DFT results

DD-r2SCAN gives Tc on Sn's site in rutile SnO2 [P42/mnm] (in its lowest form at each charge) (remark: the supercell may bias an open shell's anisotropy; not checked against measurements) a linear strain dependence of the formation energy under in-plane biaxial tension on (001), defect charge +2, Fermi level pinned at the valence band edge of 118 meV/% and a strain derivative of the defect formation energy under uniaxial tension along [100], charge state +2, Fermi level at the VBM of 24 meV/%.

r2SCAN gives a defect pair of oxygen-site carbon and zirconium-site yttrium (C<sub>O</sub>–Y<sub>Zr</sub>) in baddeleyite (zirconia) (ground-state structure at each charge state q) (remark: the supercell may bias an open shell's anisotropy; not checked against measurements) a linear strain dependence of the formation energy under in-plane biaxial tension on (001), defect charge +2, Fermi level pinned at the valence band edge of -149 meV/% and a strain derivative of the defect formation energy under uniaxial tension along [100], charge state +2, Fermi level at the VBM of -7 meV/%.

r2SCAN predicts that a defect pair of oxygen-site carbon and gallium-site calcium (C<sub>O</sub>–Ca<sub>Ga</sub>) in β-gallium oxide (ground-state structure at each charge state q) (remark: the pair may not be bound; the supercell may bias an open shell's anisotropy; not checked against measurements) has a linear strain dependence of the formation energy under in-plane biaxial tension on (001), defect charge -2, Fermi level pinned at the valence band edge of -385 meV/% and a strain derivative of the defect formation energy under uniaxial tension along [100], charge state -2, Fermi level at the VBM of -107 meV/%.

DD-r2SCAN gives a defect pair of oxygen-site fluorine and aluminum-site hafnium (F<sub>O</sub>–Hf<sub>Al</sub>) in α-alumina (ground-state structure at each charge state q) (remark: the supercell may bias an open shell's anisotropy; not checked against measurements) a linear strain dependence of the formation energy under in-plane biaxial tension on (001), defect charge +1, Fermi level pinned at the valence band edge of -218 meV/%, a strain sensitivity of the defect formation energy under [100] uniaxial tensile stress, signed minimum over orientations (q = +1, Fermi level at VBM) of -133 meV/% and a formation energy change per unit tensile strain under [100] uniaxial stress, highest value over orientations, q = +1, E<sub>F</sub> at the valence band maximum of -35 meV/%.

DD-r2SCAN gives a defect pair of silicon-site boron and oxygen-site nitrogen (B<sub>Si</sub>–N<sub>O</sub>) in alpha-quartz silica (ground-state structure at each charge state q) (remark: the spin is unsure; the supercell may bias an open shell's anisotropy; not checked against measurements) a formation energy sensitivity to equibiaxial tensile strain in the (001) plane for the defect with charge 0, ∂E<sub>form</sub>/∂ε of 24 meV/%, a lowest slope of formation energy vs. tensile strain among defect orientations, uniaxial stress along [100], charge 0 of -3 meV/% and a rate of change of the formation energy with uniaxial-stress tensile strain along [100], q = 0, highest value over orientations of 31 meV/%.

r2SCAN gives a defect pair of hafnium-site aluminum and a copper interstitial defect (Al<sub>Hf</sub>–Cu<sub>i</sub>) in monoclinic hafnium oxide [P2<sub>1</sub>/c] (ground-state structure at each charge state q) (remark: the supercell may bias an open shell's anisotropy; not checked against measurements) a linear strain dependence of the formation energy under in-plane biaxial tension on (001), defect charge +1, Fermi level pinned at the valence band edge of 73 meV/% and a strain derivative of the defect formation energy under uniaxial tension along [100], charge state +1, Fermi level at the VBM of 14 meV/%.

r2SCAN predicts that a defect pair of indium-site gallium and oxygen-site nitrogen (Ga<sub>In</sub>–N<sub>O</sub>) in c-indium oxide (ground-state structure at each charge state q) (remark: the supercell may bias an open shell's anisotropy; not checked against measurements) has a lowest (most negative or least positive) strain derivative of the formation energy among defect orientations, (001) biaxial tension, q = 0 of 32 meV/%, a max. slope of formation energy vs. (001) biaxial tensile strain across orientational variants of the defect, charge 0 of 96 meV/%, a lowest slope of formation energy vs. tensile strain among defect orientations, uniaxial stress along [110], charge 0 of -3 meV/% and a rate of change of the formation energy with uniaxial-stress tensile strain along [110], q = 0, highest value over orientations of 33 meV/%.